r2SCAN+D3(BJ) run on CuAl3 (P6_3/mmc) (remark: doubtful) finished: near-Fermi-level density of states (DOS, window half-width ≈ 0.2 eV) = 0.365 states/eV per atom
DFT (PBEsol) run on GeSiSb2O (Cc) finished: ρ_calc = 5.041 g/cm^3, mean nearest-neighbour distance = 2.082 Å, length of lattice vector a = 11.30 Å, cell parameter along the b axis = 6.519 Å, cell parameter along the c axis = 6.441 Å, β angle of the conventional unit cell = 90.77 deg
DFT (r2SCAN) run on yttrium orthoferrite (P6_3/mmc), +1.5% isotropic strain within the (0001) plane (remark: not the ground state) finished: largest local spin magnetic moment μ_spin = 4.114 μ_B, strain-induced change in total energy = 3.279 meV per atom, mean biaxial stress (tension positive) = 2.819 GPa
r2SCAN+rVV10 run on ordered In0.25Ga0.75Se0.75S0.25 (P3m1) finished: elastic stiffness c13 = 11.02 GPa, elastic stiffness c33 = 33.34 GPa, elastic stiffness c44 = 9.32 GPa
DFT (PBE) run on Zr3Si3N8 (Pm) finished: calculated minimum vertical band gap = 1.943 eV
EAM (force field) run on CoNiCu (P3m1), under uniaxial strain of -0.8% in the [11-20] direction finished: mean atomic volume = 11 Å3/atom
PET-MAD-S 1.6+D3(BJ) (machine-learned potential) run on BiSbSe3 (R3m) finished: polycrystalline shear modulus in the Voigt-Reuss-Hill approximation = 20.93 GPa, Young's modulus (Voigt–Reuss–Hill average) = 52.74 GPa, elastic stiffness c11 = 75.75 GPa, elastic stiffness c12 = 22.38 GPa, elastic stiffness c13 = 23.28 GPa, elastic stiffness c33 = 47.50 GPa
CHGNet 0.3.0 (machine-learned potential) run on ordered Ge0.625Si0.375 (P3m1), -2.4% axial strain along [11-20] at fixed cross-section (remark: without LO-TO splitting) finished: highest-frequency Γ mode without LO–TO splitting = 412 cm-1